Computed values

a C dangling bond (backed by three Si) with added F near the interface of SiO2 on the polar faces of 4H-SiC (model 3), 0.9 Å into the 4H-SiC from interface 2, the C face, (000-1), of 4H-SiC against SiO2 by HISS (remark: one site in one model; one charge is only metastable; a lower structure may be missing; a nearby site is lower; a lower state of another sort isn't counted; the same calculation in HSE06 missed its lab check) -> transition level above valence band of 4H-SiC (0/-1) 3.87 eV